First-principles data

Compound, Space group, Case, Functional, Remark, Result
β-Si3N4, P63/m, "B on Si's site next to Si on N's site, on the N site with 3 Si neighbours at a mean 1.73 Å, net spin 1 μB at charge -1 and 0 μB at charge -2, in a metastable form at charge -2", DD-r2SCAN, one charge is never the lowest (negative U); the same atoms are lower as another defect, mass-weighted lattice relaxation ΔQ between the -1 and -2 charge states 0.97 amu^½ Å; ΔR_max between charge states -1 and -2 0.13 Å
"bare tetragonal SrTiO3(001), TiO2-ended", -, "ordered monolayer of the sulfonic acid C6H6O3S (R-SO3H → RSO3* + H*, R = phenyl, H* on a surface anion), 4.95 molecules per nm², 3 per cell", BEEF-vdW on rev-vdW-DF2 geometries, not checked against measurements, energy change per molecule on reaction of the gas with the uncoated surface (negative if energy is released) -1.53 eV
Nb adatom on Mo(211), -, -, PBEsol, the same calculation in r2SCAN+rVV10 missed its lab check on metal adatoms, "adatom adsorption energy E_ads (gas-phase atom as zero, negative if bound) -7.333 eV"
Ni3Al, Pm-3m, "L12 structure, in tension along [100], other stresses relaxed", PBEsol, past the first instability in PBEsol, volume change at 12.5% tensile strain 4.6 %; volume change at 15% tensile strain 5.9 %; volume change at 17.5% tensile strain 7.3 %; volume change at 20% tensile strain 8.9 %; volume change at 22.5% tensile strain 10.4 %; volume change at 25% tensile strain 12.0 %
reaction CpNi(C3H5)(g) + GeH4(g) → CpNiH(g) + GeH3CH2CHCH2(g), -, -, PBE0-D3(BJ)//ωB97X-D3(BJ), not checked against measurements, enthalpy of reaction at 298 K 105.5 kJ/mol
amorphous In-Ga-Zn-O (In:Ga:Zn = 2:1:3), -, "Zn atom (bonded to 4 O; 2.44 Å from the defect) at interstitial H (charge -1; as H on metal; nearest metals In at 1.8 Å, Zn at 2.4 Å, Zn at 2.5 Å, In at 2.8 Å and Zn at 3.0 Å)", r2SCAN, "not checked against measurements; a learned potential made the glass; usually not the lowest form at this charge; without the cell's charged background, about 0.2 eV higher per unit of positive charge; with the core hole its sign may differ", initial-state ΔBE(Zn 1s) vs. the Zn mean in the defect-free film 0.10 eV; initial-state Zn 1s core-level binding energy shift relative to the same atom in the defect-free structure -0.02 eV
amorphous In-Ga-Zn-O (In:Ga:Zn = 1:3:6), -, "O atom (bonded to 1 Ga and 3 Zn; 3.21 Å from the defect) at an O vacancy holding one H (charge -1; as H on metal; the missing O was bonded to 1 In, 1 Ga and 2 Zn; nearest metals Zn at 1.9 Å, Zn at 2.0 Å, Ga at 2.0 Å, In at 2.2 Å and Zn at 2.8 Å)", LAK on r2SCAN geometries, "such values missed their lab check; a learned potential made the glass; it may ionize in a larger cell; metals trap two of the electrons, and in HSE06 such forms are almost never as stable as charge +1", ¹⁷O QCC (C_Q) -2.73 MHz
"bare CoSi2(111), ending in a Si-Co-Si trilayer", -, "ordered monolayer of the thiol C12H26S (R-SH → RS* + ½ H2, R = dodecyl), 5.47 molecules per nm², 2 per cell", BEEF-vdW on rev-vdW-DF2 geometries, not checked against measurements, energy change per molecule on reaction of the gas with the uncoated surface (negative if energy is released) -0.43 eV; φ (uncoated substrate) 5.36 eV
"Si(111) with a full layer of Cl, one on each top Si atom", -, "etch step (*Si)3SiCl + H(g) → (*Si)2SiHCl + *Si• (H• breaking the Si-Si back bond), 1.15 nm² cell", rev-vdW-DF2//r2SCAN+rVV10, r2SCAN+rVV10 missed its lab check on barriers; semilocal DFT tends to lower or remove radicals' barriers; the saddle may be that of another motion, activation energy from the adsorbed state 0.21 eV; transition-state energy relative to the separated reactants 0.15 eV; reverse barrier 0.85 eV; overall barrier (largest rise from any state to a later one) 0.21 eV
reaction NiCp(NO)* → Ni(cyclo[CCHCHCHCH])(NO)* + H* on Al/Ni-terminated NiAl(110) precovered with 3.0 (Cp) per nm², -, 1.64 nm² cell, harmonic transition-state theory on optB88-vdW//rev-vdW-DF2, "the same calculation in rev-vdW-DF2 missed its lab check on clean surfaces' barriers; any barrier to entering the layer is left out; may be too fast, as any rise to the separated fragments isn't counted", decadic logarithm of the reactive sticking coefficient at 300 °C in the absence of blocking by the layer -3.6
amorphous Ga-Zn oxide (Ga:Zn = 2:1), -, "Zn atom (with a share of the trapped electrons; neighbours O at 1.89, 1.98 and 2.48 Å; nearest metal Ga at 2.30 Å; 4.29 Å from the defect) at an O vacancy holding one H (charge -1; as H on metal; the missing O was bonded to 3 Ga; nearest metals Ga at 1.5 Å, Ga at 2.0 Å, Zn at 2.7 Å, Ga at 2.8 Å and Zn at 3.4 Å)", r2SCAN, "not checked against measurements; a learned potential made the glass; metals trap two of the electrons; without the cell's charged background, about 0.2 eV higher per unit of positive charge; with the core hole its sign may differ", initial-state ΔBE(Zn 1s) vs. the Zn mean in the defect-free film 0.41 eV; initial-state Zn 1s core-level binding energy shift relative to the same atom in the defect-free structure 0.25 eV
gas-phase conversion of SiHClI2 to SiCl2I2 via protonolysis by HCl with release of H2, -, -, ωB97X-D3(BJ), -, r(Si–H) of the reacting bond in the first reactant 1.47 Å; Mayer bond order of the reacting Si-H bond in the first reactant 0.94; Si Hirshfeld charge (first reactant) 0.25 e; r(H-Cl) for the reacting bond of reactant 2 1.28 Å; Mayer bond order of the reacting H-Cl bond in the second reactant 0.99
"gallium zinc oxide (amorphous, 1 Ga per 2 Zn)", -, "Zn atom (bonded to 4 O; to 5 O without the defect; 2.27 Å from the defect) at an O vacancy holding one H (charge +1; as H on metal; the missing O was bonded to 1 Ga and 3 Zn; nearest metals Zn at 1.7 Å, Zn at 2.3 Å, Zn at 2.5 Å, Zn at 2.6 Å and Ga at 3.3 Å)", r2SCAN, "not checked against measurements; a learned potential made the glass; includes a lasting rearrangement of the glass; without the cell's charged background, about 0.2 eV higher per unit of positive charge; with the core hole its sign may differ", initial-state ΔBE(Zn 1s) vs. the Zn mean in the defect-free film -0.10 eV; initial-state Zn 1s core-level binding energy shift relative to the same atom in the defect-free structure 0.06 eV
Bi_n cluster (n = 3) adsorbed on a 1T-phase SnS2 monolayer, -, lowest heaped or upright form, r2SCAN+rVV10, -, "shortest Bi-Bi distance in the cluster 2.84 Å; shortest bond length to surface S 2.57 Å; total Bader charge of the cluster 0.75 e; cluster net spin magnetic moment from Hirshfeld analysis 0.0 μB; binding energy of the cluster to the surface, relative to the free cluster in the same frozen geometry (positive if bound) 1.17 eV"
HfZrO4, Pc, "nearest-neighbor W_Hf–Al_Hf pair, polar orthorhombic phase, Hf and Zr in alternate (001) planes, charge 0, spin 1/2, about C1 symmetry, nucleus: O with 1 W at 1.94 Å, 1 Zr at 2.21 Å and 1 Hf at 2.24 Å, 1.94 Å from the atom with the most spin", HSE06, -, ¹⁷O hyperfine coupling (A_xx + A_yy + A_zz)/3 -0.07 MHz; ¹⁷O dipolar hyperfine coupling T (A∥ = a_iso + 2T) -9.34 MHz; electric quadrupole interaction constant eQV_zz/h of O-17 3.84 MHz; EFG asymmetry parameter η 0.28; site spin magnetisation (Voronoi-cell integration) 0.062 electrons; spin-up minus spin-down p occupation in the atom's PAW sphere 0.026 electrons
antipolar orthorhombic (Pbca) Hf0.5Zr0.5O2 co-doped with 3.12 cat.% Mg and 3.12 cat.% W, -, "stress-free, one quasi-random Hf15Zr15MgWO64 cell", LDA, not checked against measurements, relative energy with respect to the ferroelectric Pca2_1 phase -16.0 meV per formula unit